{"formula": "Si(100)-(2×1), with one F on each dimer atom", "case": "Cl atom (bonded to Al) of intact adsorbed AlMe2Cl, coverage 0.85 per nm²", "xc": "r²SCAN+rVV10", "remark": "at best metastable, as a reacted form is lower", "Cl–Al bond length [angstrom]": 2.20, "vertical offset Δz from the highest non-H atom of the pre-adsorption surface [angstrom]": -0.1}